First-principles data

Compound	System	Functional	Remark	Result
amorphous InGaZnO₄ cooled from the melt at 3 K/ps	O atom (bonded to 1 In, 1 Ga and 2 Zn at 1.87 to 2.20 Å), defect-free, quenched sample 7	LAK on r²SCAN geometries	such values missed their lab check; a learned potential made the glass	quadrupole coupling C_Q of ¹⁷O -2.81 MHz
amorphous In-Ga-Zn-O (In:Ga:Zn = 4:1:1)	O atom (bonded to 2 In and 2 Zn at 1.91 to 2.28 Å), defect-free, quenched sample 4	HSE06 on r²SCAN geometries	such values missed their lab check; a learned potential made the glass	quadrupole coupling C_Q of ¹⁷O 2.09 MHz
amorphous In-Ga-Zn-O (In:Ga:Zn = 2:1:1)	O atom (bonded to 2 In and 1 Zn; 3.35 Å from the defect) at an O vacancy (charge 0; the missing O was bonded to 1 In, 1 Ga and 1 Zn; nearest metals Ga at 1.5 Å, In at 1.9 Å, Zn at 2.5 Å, Ga at 3.4 Å and Zn at 3.5 Å)	LAK on r²SCAN geometries	such values missed their lab check; a learned potential made the glass	quadrupole coupling C_Q of ¹⁷O 4.87 MHz
amorphous In-Ga-Zn-O (In:Ga:Zn = 3:1:2)	O atom (bonded to 2 In and 1 Zn at 1.96 to 2.34 Å), defect-free, quenched sample 3	DFT (r2SCAN)	such values missed their lab check; a learned potential made the glass; the sign means little, as η is near 1	quadrupole coupling C_Q of ¹⁷O -4.73 MHz; field-gradient asymmetry η 0.90
amorphous In-Ga-Zn-O (In:Ga:Zn = 1:1:4)	O atom (neighbours Zn at 1.98 Å (which has 3 O), Zn at 1.98 Å (4 O), In at 2.09 Å (5 O), In at 2.18 Å (6 O); 2.69 Å from the defect) at an O vacancy holding two H (charge 0; as two H on metals; the missing O was bonded to 1 In and 3 Zn; nearest metals Zn at 1.9 Å, Zn at 2.1 Å, Zn at 2.3 Å, In at 2.6 Å and Zn at 3.1 Å)	DFT (r2SCAN)	such values missed their lab check; a learned potential made the glass	quadrupole coupling C_Q of ¹⁷O 1.99 MHz; field-gradient asymmetry η 0.79